First-principles data

When an isolated sheet of niobium tungsten selenide NbWSe4 is calculated with r2SCAN+rVV10, the work function is 5.54 eV. We ran PBE on the zirconium tantalum carbide ZrTa4C5 [C2/m, no. 12] and found that its lattice constant a is 10.60 angstrom, its unit cell dimension b is 3.194 angstrom and its unit-cell edge length c is 7.830 angstrom. We ran PW91 on the (010) face of titanium molybdenum nitride TiMo3N2 [Imm2, no. 44] (8.4 Å film) (remark: doubtful: it includes the strain energy of another functional's geometry) and found that its surface energy σ is 1.94 J/m2. When Si2GeO6 [C2, no. 5] is calculated with r2SCAN, the mean atomic volume is 12.9 A^3/atom. We ran LAK on a substitutional phosphorus impurity at the sulfur site in ZrSnSSe3 [P3m1, no. 156] (1 in 4) (remark: doubtful: it includes the strain energy of another functional's geometry) and found that its substitution energy E_sub is 3.01 eV. We ran PBEsol on the (11-20) surface of Ga2AlAs2Sb [P3m1] (10.3 Å film) and found that its electron affinity (EA) is 4.34 eV. When a neutral Sr-on-Ba antisite in BaSrZrGeO6 [F-43m] (40-atom cell, from the pure elements) is calculated with PBEsol, the defect formation enthalpy ΔHf is -0.24 eV. When the (001) face of chromium titanium sulfide Cr2TiS4 [C2/m, no. 12] (10.6 Å film) is calculated with PBEsol, the surface energy σ is 0.40 J/m2.